Calculated properties

When Ge2 Hf1 Ni2 Si2 Zr3 [Cm] (under 2.5 GPa) is calculated with OFR2, the theoretical E$_{gap}$ is 0.00 eV.
When Al4 Ni1 Rh1 [P3m1] is calculated with DFT-r2SCAN, the atomic volume is 14.1 A^3/atom.